First-principles data

crystal & symmetry & case & method & calculated direct band gap [eV] \\
\hline
C1 Cl1 La1 N2 & P2$_{1}$/m, no. 11 & -3.6% biaxial strain in the (001) plane, other dimensions held & HSE06@PBE & 5.501 \\